orthorhombic Y4Sb3Te [Cmmm, No. 65] by PET-OMat-S (machine-learned potential) => formation energy per atom -1.2 eV per atom
tetragonal ZrVGe [I4/mmm, No. 139] by r2SCAN => formation energy per atom -0.7 eV per atom